DFT results

## CuAl3P2Se2 (P-4m2, tetragonal), antisite Al on the Cu sublattice
the study of a defect (r2SCAN, against HSE06's band edges) results
defect's formation energy in mid-gap, under the growth that favours it: 1.24 eV

## indium arsenide, Sn replacing As
the study of a defect (r2SCAN+rVV10, against HSE06's band edges) results
defect's formation energy in mid-gap, under the growth that favours it: 0.97 eV

## YZrO3 (C2, monoclinic), interstitial Cu
the study of a defect (r2SCAN, against HSE06's band edges) results
defect's formation energy in mid-gap, under the growth that favours it: 3.00 eV
interstitial's formation energy in mid-gap, from its element: 2.73 eV

## ordered Cd0.2Zn0.8Te0.8Se0.2 (Imm2, orthorhombic), In replacing Cd
the study of a defect (r2SCAN+rVV10, against HSE06's band edges, with one trapped carrier's self-interaction removed) results
defect's formation energy in mid-gap, under the growth that favours it: 0.33 eV
defect's formation energy in mid-gap on its cheapest site, under the growth that favours it: 0.33 eV

## Cd3BeS4 (I-42m, tetragonal), Bi replacing Cd
the study of a defect (r2SCAN, against HSE06's band edges, with one trapped carrier's self-interaction removed) results
defect's formation energy in mid-gap, under the growth that favours it: 0.69 eV
defect's formation energy in mid-gap on its cheapest site, under the growth that favours it: 0.69 eV

## ordered Mg0.25Cd0.75Te (Amm2, orthorhombic), Cu replacing Cd
the study of a defect (r2SCAN+rVV10, against HSE06's band edges, with one trapped carrier's self-interaction removed) results
defect's formation energy in mid-gap, under the growth that favours it: 0.32 eV

## Ag3InGa2Se6 (I-4, tetragonal), interstitial Mg
the study of a defect (r2SCAN+rVV10, against HSE06's band edges) results
defect's formation energy in mid-gap, under the growth that favours it: 1.75 eV
interstitial's formation energy in mid-gap, from its element: -0.66 eV

## magnesium heptaboride (Imma, orthorhombic), Co replacing B
the study of a defect (r2SCAN, against HSE06's band edges) results
defect's formation energy in mid-gap, under the growth that favours it: 2.78 eV

## Ag2HgSiSeS3 (Cm, monoclinic), Al replacing Si
the study of a defect (r2SCAN, against HSE06's band edges) results
defect's formation energy in mid-gap, under the growth that favours it: 0.40 eV

## Ba2ZnO3 (C2/c), interstitial P
the study of a defect (r2SCAN, against HSE06's band edges) results
defect's formation energy in mid-gap, under the growth that favours it: 5.37 eV

## beta-Ga2O3 (C2/m), Be on Ga's site
the study of a defect (r2SCAN, against HSE06's band edges, with one trapped carrier's self-interaction removed) results
defect's formation energy in mid-gap, under the growth that favours it: 1.29 eV

## CuHg2InSe4 (Cm), interstitial S
the study of a defect (r2SCAN+rVV10, against HSE06's band edges) results
defect's formation energy in mid-gap, under the growth that favours it: 1.19 eV
interstitial's formation energy in mid-gap, from its element: 0.91 eV